DFT results

non-crystalline HfO2 with 6.7 surface OH groups per square nanometer, reaction [C2H5O]* + HfCl4 → Cl* + [C2H5O]HfCl3 at a full inhibitor layer of ethanol (bound by EtOH + OH* → C2H5O* + H2O; 5.9 per nm²), less one molecule per cell,, 1.19 nm² surface unit cell, gas-phase pressure of 10 Pa; transition-state theory on ωB97M-V//r2SCAN+rVV10 (remark: not checked against measurements; from a constrained structure, not a true saddle; in the adsorbed product the ligand only bridges to the surface; one patch of a glass that a learned potential made; the separated products may be too high; the top may be a constrained point on the way into the layer; with estimated vibrations); lg(r_net / s⁻¹) per site, competing pathways excluded, T = 150 °C: 4.1; lg(r_net / s⁻¹) per site, competing pathways excluded, T = 250 °C: 3.7; lg(r_net / s⁻¹) per site, competing pathways excluded, T = 350 °C: 3.1
bare Ru(0001) surface, reaction RuO4 → RuO3* + O* at a full inhibitor layer of acetic acid (bound by AcOH → C2H3O2* + ½ H2; 7.6 per nm²), less one molecule per cell,, 1.57 nm² surface unit cell, gas-phase pressure of 10 Pa; transition-state theory on optB88-vdW//r2SCAN+rVV10 (remark: not checked against measurements; its electronic state is in doubt; the product can fall back, so it assumes a further step that takes 1 s; with estimated vibrations); lg(r_net / s⁻¹) per site, competing pathways excluded, T = 150 °C: -4.8; lg(r_net / s⁻¹) per site, competing pathways excluded, T = 250 °C: -3.8; lg(r_net / s⁻¹) per site, competing pathways excluded, T = 350 °C: -3.1
bare Co(0001) surface, reaction Ru(tmm)(CO)3 → Ru(tmm)(CO)2* + CO* (Ru(tmm)(CO)3 = tricarbonyl(trimethylenemethane)ruthenium) at a full inhibitor layer of acetic acid (bound by AcOH → C2H3O2* + ½ H2; 6.8 per nm²), 1.47 nm² surface unit cell, gas-phase pressure of 10 Pa; transition-state theory on optB88-vdW//r2SCAN+rVV10 (remark: not checked against measurements; a structure isn't fully relaxed; a surface atom is drawn up, over an unknown barrier; from a constrained structure, not a true saddle; the final products' energy is unknown; the inhibitors move aside, over an unknown barrier; with estimated vibrations); lg(r_net / s⁻¹) per site, competing pathways excluded, T = 150 °C: -31.3; lg(r_net / s⁻¹) per site, competing pathways excluded, T = 250 °C: -25.6; lg(r_net / s⁻¹) per site, competing pathways excluded, T = 350 °C: -21.6
bare TiN(100), reaction [C2H2N3]* + MoO2Cl2 → Cl* + [C2H2N3]MoO2Cl* at a full inhibitor layer of 1,2,4-triazole (bound by triazole → C2H2N3* + ½ H2; 5.6 per nm²), less one molecule per cell,, 1.78 nm² cell, gas at 10 Pa; transition-state theory on rev-vdW-DF2//r2SCAN+rVV10 (remark: not checked against measurements; in the adsorbed product the ligand only bridges to the surface; the product can fall back, so it assumes a further step that takes 1 s; with estimated vibrations); lg(r_net / s⁻¹) per site, competing pathways excluded, T = 250 °C: -0.8; lg(r_net / s⁻¹) per site, competing pathways excluded, T = 400 °C: -1.1; lg(r_net / s⁻¹) per site, competing pathways excluded, T = 550 °C: -2.6
a-Si3N4 with 4.3 NH2/nm² and 4.3 NH/nm², reaction N-[C2H6ClSi]* + Hf(NMe2)4 → N-Hf(NMe2)3* + [C2H6ClSi]NMe2 (Hf(NMe2)4 = tetrakis(dimethylamido)hafnium) at a full inhibitor layer of dichlorodimethylsilane (bound by SiMe2Cl2 + H* → SiC2H6Cl* + HCl; 2.6 per nm²), 1.16 nm² surface unit cell, gas-phase pressure of 10 Pa; transition-state theory on rev-vdW-DF2//r2SCAN+rVV10 (remark: not checked against measurements; from a constrained structure, not a true saddle; its edge-sharing tetrahedra may be unusually reactive; one patch of a glass that a learned potential made; the final products' energy is unknown; the slab has a lower form; with estimated vibrations); lg(r_net / s⁻¹) per site, competing pathways excluded, T = 150 °C: -55.6; lg(r_net / s⁻¹) per site, competing pathways excluded, T = 250 °C: -46.3; lg(r_net / s⁻¹) per site, competing pathways excluded, T = 350 °C: -39.9
bare W(110) surface, reaction Hf(NMe2)4 → C8H23HfN4* + H* (by C-H scission; Hf(NMe2)4 = tetrakis(dimethylamido)hafnium) at a full inhibitor layer of hexanethiol (bound by HexSH → C6H13S* + ½ H2; 6.1 per nm²), less one molecule per cell,, 1.48 nm² surface unit cell, gas-phase pressure of 10 Pa; transition-state theory on optB88-vdW//r2SCAN+rVV10 (remark: not checked against measurements; from a constrained structure, not a true saddle; the final products' energy is unknown; the inhibitors move aside, over an unknown barrier; the reference layer relaxed to a lower form; with estimated vibrations); lg(r_net / s⁻¹) per site, competing pathways excluded, T = 150 °C: -68.7; lg(r_net / s⁻¹) per site, competing pathways excluded, T = 250 °C: -56.9; lg(r_net / s⁻¹) per site, competing pathways excluded, T = 350 °C: -48.8
methylated amorphous SiO2 (a model of SiOCH), with 2.8 Si-CH3 and 1.4 OH per nm², reaction [C4H10O3Si]H* + Ru(EtCp)2 → [C4H10O3Si]Ru(EtCp)* + EtCpH (Ru(EtCp)2 = bis(ethylcyclopentadienyl)ruthenium) at a full inhibitor layer of butyltrihydroxysilane (bound by Si(nBu)(OH)3 → SiC4H11O3* + H*; 2.8 per nm²), 1.45 nm² cell, gas at 10 Pa; transition-state theory on ωB97M-V//r2SCAN+rVV10 (remark: not checked against measurements; one patch of a glass that a learned potential made; the slab may have a lower form; with estimated vibrations); lg(r_net / s⁻¹) per site, competing pathways excluded, T = 150 °C: -22.4; lg(r_net / s⁻¹) per site, competing pathways excluded, T = 250 °C: -18.3; lg(r_net / s⁻¹) per site, competing pathways excluded, T = 350 °C: -15.6
bare Mo(110) surface, reaction Si(nBu)(OH)3 → Si(nBu)(OH)2* + OH* (Si(nBu)(OH)3 = butyltrihydroxysilane), 1.12 nm² surface unit cell, gas-phase pressure of 10 Pa; transition-state theory on r2SCAN+rVV10 (remark: this method missed its lab check on sticking probabilities; the product can fall back, so it assumes a further step that takes 1 s); lg(r_net / s⁻¹) per site, competing pathways excluded, T = 150 °C: 4.3; lg(r_net / s⁻¹) per site, competing pathways excluded, T = 250 °C: 4.3; lg(r_net / s⁻¹) per site, competing pathways excluded, T = 350 °C: 4.2; lg(r_net / s⁻¹) per site, competing pathways excluded, T = 450 °C: 2.2
hydroxylated monoclinic ZrO2(-111), with 4.5 bridging OH per nm², reaction O-H* + Hf(MeCp)2Me2 → O-Hf(MeCp)Me2* + MeCpH (Hf(MeCp)2Me2 = dimethylbis(methylcyclopentadienyl)hafnium), 1.33 nm² cell, gas at 10 Pa; transition-state theory on rev-vdW-DF2//r2SCAN+rVV10 (remark: this method missed its lab check on sticking probabilities; a lower path may exist; with estimated vibrations); lg(r_net / s⁻¹) per site, competing pathways excluded, T = 150 °C: -5.8; lg(r_net / s⁻¹) per site, competing pathways excluded, T = 250 °C: -5.1; lg(r_net / s⁻¹) per site, competing pathways excluded, T = 350 °C: -4.7; lg(r_net / s⁻¹) per site, competing pathways excluded, T = 450 °C: -4.3
amorphous Ta2O5 with an OH density of 4.7 per nm², holding the product of O-H* + MoO2Cl2 → O-MoO2Cl* + HCl, reaction MoO2Cl* + H2 → MoHO2* + HCl, 1.27 nm² surface unit cell, gas-phase pressure of 10 Pa; transition-state theory on rev-vdW-DF2//r2SCAN+rVV10 (remark: not checked against measurements; one patch of a glass that a learned potential made; the precursor's own reaction is doubtful; the reference surface relaxed to a lower form; the slab has a lower form); lg(r_net / s⁻¹) per site, competing pathways excluded, T = 150 °C: -14.2; lg(r_net / s⁻¹) per site, competing pathways excluded, T = 250 °C: -11.0; lg(r_net / s⁻¹) per site, competing pathways excluded, T = 350 °C: -8.9; lg(r_net / s⁻¹) per site, competing pathways excluded, T = 450 °C: -7.4
amorphous Al2O3 with 7.2 OH per nm², reaction O-H* + AlMe2(OiPr) → O-AlMe2* + iPrOH (AlMe2(OiPr) = isopropoxodimethylaluminium) at a full inhibitor layer of acetylacetone (enol) (bound by Hacac + OH* → C5H7O2* + H2O; 3.6 per nm²), 1.11 nm² cell, gas at 10 Pa; transition-state theory on rev-vdW-DF2//r2SCAN+rVV10 (remark: not checked against measurements; one patch of a glass that a learned potential made; the slab has a lower form; with estimated vibrations); lg(r_net / s⁻¹) per site, competing pathways excluded, T = 150 °C: -13.4; lg(r_net / s⁻¹) per site, competing pathways excluded, T = 250 °C: -11.2; lg(r_net / s⁻¹) per site, competing pathways excluded, T = 350 °C: -9.8
clean (001) surface of C54-TiSi2, reaction [C5H4N]* + Hf(NMe2)4 → NMe2* + [C5H4N]Hf(NMe2)3* (Hf(NMe2)4 = tetrakis(dimethylamido)hafnium) at a full inhibitor layer of pyridine (bound by pyridine → C5H4N* + H*; 3.8 per nm²), 1.57 nm² surface unit cell, gas-phase pressure of 10 Pa; transition-state theory on rev-vdW-DF2//r2SCAN+rVV10 (remark: not checked against measurements; from a constrained structure, not a true saddle; the final products' energy is unknown; the slab has a lower form; with estimated vibrations); lg(r_net / s⁻¹) per site, competing pathways excluded, T = 150 °C: -42.9; lg(r_net / s⁻¹) per site, competing pathways excluded, T = 250 °C: -36.1; lg(r_net / s⁻¹) per site, competing pathways excluded, T = 350 °C: -31.4